Simulation summary

According to r2SCAN, V4AlGeC2 (space group P-6m2) has a bulk modulus B of 193 GPa. According to r2SCAN, Sc2ZnGa (space group P4/mmm) has an atomic volume of 18 Å³ per atom. At the r2SCAN level, Tl2ErF5 (space group Immm) shows a ΔEf of -3.2 eV per atom. At the r2SCAN level, Sr2Pt8P (space group Amm2) shows a real part ε1 of the complex permittivity for 633 nm light of -6.1 and an imaginary part of the dielectric constant at a wavelength of 633 nm of 24. At the r2SCAN level, Sc2Ni2Si (space group Immm) shows an elastic constant C11 of 239 GPa, an elastic constant C12 of 95.8 GPa, an elastic constant C13 of 102 GPa, an elastic constant C22 of 258 GPa, an elastic constant C23 of 71.1 GPa and an elastic constant C33 of 164 GPa. According to r²SCAN+rVV10, C11H15NO4 (space group P2_1) has an occupation n_2p per N atom of 3.6 and a nitrogen 2p band centre (filled states only, valence band top at zero) of -7.29 eV. At the r2SCAN level, Hf3Pt12Au (space group P4/mmm) shows a ρλ figure of merit along the worst transport axis of 31.6 ×10⁻¹⁶ Ω m². At the HSE06 level, Cs3CeAc2O6 (space group C2/m) shows a calculated smallest valence-to-conduction band separation at the same k-point of 1.71 eV. At the r2SCAN level, Y6Rh2S (space group P2_1/c) shows a mean Bader atomic volume of yttrium of 21.5 Å³, a mean Bader atomic volume of rhodium of 39.6 Å³ and a mean Bader atomic volume of sulfur of 25.8 Å³. According to r2SCAN, Y2Pt7Ga12 (space group P-6) has a calculated E_gap with SO coupling of 0.00 eV. At the r2SCAN level, Na3NpV2Se6 (space group C2/m) shows a DOS at the Fermi level (SOC included) of 0.66 per eV per atom. According to r2SCAN, LaAg2In2 (space group I4/mmm) has an electric field gradient Vzz at In of 4.92 ×10²¹ V/m², an EFG asymmetry (In) of 0.00, an absolute value of eQV_zz/h at the indium nucleus of 91.8 MHz and a max. NQR freq. (In) of 15.3 MHz.